a vacancy of O at the 180° domain wall on (100) in polar orthorhombic (Pca21) HfO2 (with the tetragonal pattern kept and the polar layers in register, charge +1, defect at (0.25, 0.75, 0.25) of the non-polar parent's cell, 3-fold O site, one defect per 51 Å² of wall, wall moving with oxygen staying in its cation tetrahedron) was studied in HSE06 on r2SCAN+rVV10 geometries (remark: not checked against measurements; depends on the cell's width), where its pristine-wall migration barrier for the same area of wall equals 0.337 eV.
Within DFT (r2SCAN), bulk diffusion of Ni in Cu (remark: this method missed its lab check) is found to have a Q = E_f + Em (E_f = 0 if no defect must form) of 2.28 eV.
Within r2SCAN+rVV10, the band of the skeletal bend at N bonded to two C and two Ga (mixed with the Ga-N stretch of N bonded to two C and two Ga; skeletal bend at Ga bonded to N and three O; one mode per cell) at the reacting site after the step SiMe3(NMe2) → SiMe3* + NMe2* on clean β-Ga2O3(010) surface (A_cell = 1.4 nm²) (remark: not checked against measurements; the product may have lower forms) is found to have an IR intensity per cell from the dynamic dipole normal to the surface of 15 km/mol.
C on Ga's site with added H near the interface of Al2O3 on GaN(0001) (3.3 Å into the GaN from interface 1, the Ga face, (0001), of GaN against Al2O3) was studied in hybrid DFT (HSE06) (remark: one site in one model; the passivant doesn't stay bonded at the defect; this method missed its lab check), where its isotropic C-13 hyperfine coupling of the atom with the most spin at charge state +1 equals 203.7 MHz.
perovskite-phase BaTiO3 with 1 zinc and 2 niobium co-substituted for titanium in every 8 formula units (most stable configuration found, fully relaxed, monoclinic Cm, pseudocubic a ≤ b ≤ c) was studied in DFT (PBEsol) (remark: not checked against measurements; the cell is polar, so this may be a frozen ferroelectric's response; includes local shifts around the defects), where its ionic polarization P_ion (nominal charges) equals 17.3 μC cm⁻².
Within LAK on r2SCAN geometries, an O atom (bonded to 3 In and 1 Ga; 2.30 Å from the defect) at an O vacancy (charge 0; the missing O was bonded to 2 In and 1 Ga; nearest metals In at 1.7 Å, In at 1.9 Å, Ga at 2.0 Å, In at 3.6 Å and In at 3.8 Å) in amorphous indium gallium oxide with an atomic In:Ga ratio of 2:1 (remark: such values missed their lab check; a learned potential made the glass) is found to have a ¹⁷O NMR quadrupolar coupling parameter C_Q of -2.66 MHz.
Within HSE06 on r2SCAN geometries, an In atom (bonded to 6 O; 3.90 Å from the defect) at an O vacancy holding one H (charge +1; as H on metal; the missing O was bonded to 1 In and 2 Ga; nearest metals Ga at 1.8 Å, In at 2.3 Å, Zn at 2.8 Å, Zn at 2.8 Å and Zn at 3.1 Å) in non-crystalline In–Ga–Zn oxide with [In]:[Ga]:[Zn] = 1:2:1 (remark: such values missed their lab check, which had only other elements; a learned potential made the glass) is found to have a nuclear quadrupole interaction constant C_Q(¹¹⁵In) of 155 MHz.
Within RPBE//rev-vdW-DF2, Ru(acac)2(CO)2 adsorbed on Al-terminated RuAl(100) precovered with 22.3 Ru per nm² (1.61 nm² cell, acac: acetylacetonate) (remark: the same calculation in rev-vdW-DF2 missed its lab check on clean surfaces; the program warned about an electronic state; the search may have missed a lower arrangement of the layer) is found to have an Ead (negative = bound) of -1.71 eV.
a Ga vacancy near the Si3N4/Al0.25Ga0.75N interface, polar faces (3.9 Å deep in Al0.25Ga0.75N from interface 2, the N-polar (000-1) face of Al0.25Ga0.75N in contact with Si3N4, 4-fold N coordinated) was studied in hybrid DFT (HSE06) (remark: one site in one model; the defect moves or rebonds away from this site; this method missed its lab check), where its effective correlation energy U (negative for negative-U behavior), charge state +3 equals 0.93 eV, its effective correlation energy U (negative for negative-U behavior), charge state +2 equals -0.38 eV and its effective correlation energy U (negative for negative-U behavior), charge state +1 equals 0.30 eV.
Within rev-vdW-DF2, an ordered monolayer of the carboxylic acid C9H18O2 (R-COOH → RCOO* + ½ H2, R = octyl) on bare Ni(111) (4.81 molecules per nm², 1 per cell) (remark: this kind of calculation missed its lab check; such changes were mostly too negative) is found to have a work function shift ΔΦ on coating of -1.54 eV.
Within G0W0@ωB97X-D3(BJ)//ωB97X-D3(BJ), gaseous Ti(NH2)2 (name: diamidotitanium) (remark: not checked against measurements) is found to have an electron binding energy of occupied level 7, numbered downward from the highest with degenerate levels taken together of 15.6 eV and an electron binding energy of occupied level 8, numbered downward from the highest with degenerate levels taken together of 25.2 eV.
Within ωB97M-V/C-PCM//B3LYP-D4, the breaking of the Si-N bond by F⁻(aq) in silicon nitride modeled as the cluster Si(NH2)2(OH)-NHSiH3 (with 2 extra explicit water molecules and 1 M etchant, via an associative route) (remark: this method missed its lab check) is found to have a Gibbs free energy of association of the separated reactants into the reactant complex at 25 °C of 15.6 kJ mol⁻¹, a G(TS1) − G(separated reactants) for Si–F formation at 25 °C of 51.8 kJ mol⁻¹, a ΔG of the first intermediate (adduct) vs. separated reactants at 25 °C of 20.5 kJ mol⁻¹, a Gibbs free energy change from the isolated reactants to the second transition state (hydrogen transfer) at 25 °C of 61.9 kJ mol⁻¹, a Gibbs free energy of the second intermediate (adduct) relative to the separated reactants at 25 °C of 66.4 kJ mol⁻¹ and a free energy of the product complex with respect to the isolated reactants at 25 °C of 8.9 kJ mol⁻¹.
the gas-phase ligand exchange Ru(Me-amd)2(CO)2 + SiH2I2 → Ru(Me-amd)I(CO)2 + SiH2IN(C(CH3)(NCH3))(CH3) (Me-amd: N,N'-dimethylacetamidinate) was studied in transition-state theory with Eckart tunneling on r2SCAN-D4//ωB97X-D3(BJ) (remark: not checked against measurements; overstated, as the saddle lies below the reactants), where its log10 k_HPL at 100 °C (k in cm³/molecule/s) equals -18.4, its log10 k_HPL at 200 °C (k in cm³/molecule/s) equals -18.1, its log10 k_HPL at 300 °C (k in cm³/molecule/s) equals -17.9 and its log10 k_HPL at 400 °C (k in cm³/molecule/s) equals -17.8.
A Zn atom (bonded to 5 O; 3.98 Å from the defect) at an O vacancy holding two H (charge 0; as one H on metal and a hydroxyl; the missing O was bonded to 2 In and 1 Ga; nearest metals Ga at 1.9 Å, In at 2.3 Å, In at 2.5 Å, Zn at 3.2 Å and Zn at 3.8 Å) in non-crystalline In–Ga–Zn oxide with [In]:[Ga]:[Zn] = 5:1:6 was studied in LAK on r2SCAN geometries (remark: such values missed their lab check; a learned potential made the glass; it may ionize in a larger cell), where its ⁶⁷Zn quadrupole coupling C_Q (eQV_zz/h) equals -28.6 MHz.
Within RPBE ΔSCF on r2SCAN+rVV10 geometries, an F atom (bonded to 2 W of the surface) of reacted ClF3 (split into Cl (on W) and 3 × F (on W)) on bare W(110) slab (areal coverage of 0.88 per square nanometer) (remark: not checked against measurements; other products may be lower) is found to have a ΔEB(F 1s) + Φ(adsorbate-free surface), relative to the average over 3 F bonded to Cl in gaseous ClF3 of -3.83 eV.
one additional F atom incorporated in an amorphous W2N matrix (averaged over structural models, excluding tunneling) was studied in PBEsol + harmonic transition-state theory on rescaled r2SCAN geometries and vibrations (remark: not checked against measurements; a cell of the glass isn't fully settled; the settled glass's own saddles weren't calculated, which makes the barrier unsure; a most stable site has a host atom moved to another place, and a lower one may have been missed; leaves out a cell with no converged saddle; for H in metallic glasses such barriers are mostly above the measured ones; a learned potential made the glass; may be off by several orders of magnitude), where its decadic logarithm of the 25 °C diffusion constant in m²/s equals -57.6, its decadic logarithm of the 100 °C diffusion constant in m²/s equals -47.4 and its decadic logarithm of the 400 °C diffusion constant in m²/s equals -29.4.